First-principles data

r²SCAN+rVV10 run on bare NiSi(010), in the setting Pnma, whose b is the shortest axis, surface Ni atom (bonded to 4 Si, and to Cl and Ta of the adsorbate; 0.4 Å above the adsorbate-free surface's top heavy atom) beside reacted TaCl5 (split into Cl3Ta (on Ni and Si) and 2 × Cl (on Si)), coverage 0.89 per nm² (remark: the thin slab distorts; the surface is metastable, as it has a lower form; other products may be lower) finished: shortest bond length Ni-Si = 2.27 Å, longest bond length Ni-Si = 2.40 Å, bond length Ni-Cl (to the adsorbate) = 2.39 Å, bond length Ni-Ta (to the adsorbate) = 2.86 Å